ligand exchange reaction [Rh(H2O)6]³⁺ + C3H3N2⁻ → [Rh(C3H4N2)(OH)(H2O)4]²⁺ + H2O in water, ligand, in any protonation state: pyrazole / r2SCAN-D4/SMD//B3LYP-D4 with 12 explicit outer waters (remark: the same calculation in ωB97M-V/SMD missed its lab check; the method's mean absolute error on like measurements is 2.9 log units) / log10 of the binding constant at 25 °C 20.2
AlN(0001) surface with F at three-quarter coverage with respect to the top Al layer, recoil ejection of F from the surface, F knocked outward at 0° to the surface normal, starting 0.49 Å below the highest atom, 2 F-Al bonds to the substrate, 1.00 nm² supercell at 0 K / r2SCAN molecular dynamics (remark: not checked against measurements) / outward kinetic energy left to the F once it has escaped (estimated after a recoil of 8.445 eV) 0.59 eV / outward kinetic energy left to the F once it has escaped (estimated after a recoil of 10.3 eV) 2.42 eV
the reaction Si2H6* + Cl* → SiH3SiH2* + HCl* on Co/Si-terminated CoSi(100) precovered with 8.5 Cl per nm², 1.17 nm² cell / optB88-vdW//rev-vdW-DF2 (remark: the same calculation in rev-vdW-DF2 missed its lab check on clean surfaces' barriers; the surface itself rearranges; the layer rearranges into a higher form than its reference, and a lower one may exist; it binds differently on the clean surface) / energy of the transition state less that on the clean surface, both relative to the gas 4.22 eV
α-Al2O3 (R-3c, no. 167), lanthanum-for-aluminum substitution adjacent to a calcium-for-aluminum substitution (La_Al–Ca_Al), charge 0, spin 1/2, about C1 symmetry, nucleus: La with 10 O at 2.14 to 2.99 Å, part of the defect, 4.09 Å from the atom with the most spin / HSE06 (remark: the isotropic part lacks core polarization) / principal ¹³⁹La hyperfine value (smallest in size) 3.36 MHz / principal ¹³⁹La hyperfine value (middle in size) 3.99 MHz / principal ¹³⁹La hyperfine value (largest in size) 170 MHz